r2SCAN meta-GGA predicts that an O atom (bonded to 2 In and 1 Zn; 3.85 Å from the defect) at interstitial H (charge -1; as H on metal; nearest metals In at 1.8 Å, Ga at 2.7 Å, Zn at 2.8 Å, Ga at 3.1 Å and In at 3.3 Å) in amorphous InGaZnO4 with a low mass density of 4.75 g cm⁻³ (remark: not checked against measurements; a learned potential made the glass; usually not the lowest form at this charge; without the cell's charged background, about 0.2 eV higher per unit of positive charge; with the core hole its sign may differ) has an initial-state oxygen 1s core-electron binding energy minus its mean value in the film without defects of -0.30 eV and an initial-state oxygen 1s core-electron binding energy minus that of the same atom without the defect of -0.02 eV.